Computed values

tetragonal Ca1 Ir2 Ti1 (P4/mmm) | hybrid DFT (HSE06) | density of states N(E) averaged over approximately EF ± 0.2 eV 0.302 states/eV per atom